Crystal & Case & Functional & Remark & Harmonic wavenumber [cm-1] \\
\hline
H-terminated Si(100)-(2×1) (one H per dimer atom) & band of the umbrella of CH3 bonded to C (mixed with the wag of CH2 bonded to C and N; one mode per cell) at the reacting site after the step Si-H* + Hf(NEtMe)4 → Si-NEtMe* + HfH(NEtMe)3, A$_{cell}$ = 1.2 nm² & rev-vdW-DF2 & the product may have lower forms & 1352 \\
low quartz (SiO$_{2}$) & $\mathrm{H_{i}}$–$\mathrm{O_{i}}$ complex, charge +1, C1 symmetry, local vibrational mode: the 2nd highest of 3, a bend or wag of H across its bond to O & RPBE at r2SCAN's lattice & - & 1460 \\